Computed values

With DFT-LDA, we obtain for intermetallic NiCuAl (P3m1, No. 156) a resistivity times mean free path, ρλ (in the basal plane) of 8.895 10⁻¹⁶ Ω m² and a resistivity times mean free path, ρλ (along c) of 7.930 10⁻¹⁶ Ω m². With DFT (PBEsol), we obtain for ScAlN2 (P4/nmm) a calculated smallest direct gap of 0.160 eV. With DFT (PBE), we obtain for cubic AsB (F-43m, No. 216) a calculated smallest direct gap of 3.301 eV. When it is measured, the smallest direct gap is 4.12 eV (298 K, ellipsometry). Calculations on sodium mercury oxide (Na2HgO2) (I4/mmm, No. 139) (biaxially strained by -3% in the (001) plane) with DFT (r2SCAN) yield an electron effective mass of 0.61 electron masses. Calculations on L12 Pd3Sn (Pm-3m) (on the lattice of Pd3Pb) with DFT-LDA yield a calculated band gap of 0.00 eV. Calculations on β-cristobalite SiO2 (I-42d) (at 2 GPa) with DFT (r2SCAN) yield a lattice constant a of 4.780 Å, a lattice constant c of 7.286 Å, a density of 2.397 g/cm³, a mean distance to the nearest neighbour of 1.612 Å, a shortest distance from O to its first shell of neighbours of 1.612 Å and a longest distance from O to its first shell of neighbours of 1.612 Å. When SiO2 (α-tridymite) at ambient pressure is measured, the density is 2.27 g/cm³ (298 K). When SiO2 (β-cristobalite, I-42d) at ambient pressure is measured, a = 5.07, c = 7.17 Å. With DFT (r2SCAN), we obtain for gallium aluminum phosphide (GaAlP2) (P-4m2, No. 115) a volume of 20.4 Å³ per atom. With DFT-LDA, we obtain for HgZn2SeTe2 (I-4m2) a formation energy of -0.37 eV per atom.